crystal & symmetry & functional & result \\
\hline
Cr3Pd12Ag & No. 123 & r²SCAN & total magnetic moment per atom 0.00 Bohr magnetons per atom \\
La2CuFeO6 & No. 148 & r2SCAN+U & mean atomic volume 11.8 Å³/atom \\